La$_2$NbVO$_8$ [I$\bar{4}$m2] was studied in OFR2, where its enthalpy of mixing ΔH$_{mix}$ from the I41/amd end members LaVO$_4$ and LaNbO$_4$ equals 2.011 meV/atom.